First-principles data

orthorhombic Hf2AlSi2 (Immm, No. 71), under biaxial strain of +1.6% in the (010) plane by PET-MAD-S 1.6 (machine-learned potential) → strain energy per atom 6.828 meV/atom, mean in-plane normal stress in the tension-positive convention 4.022 GPa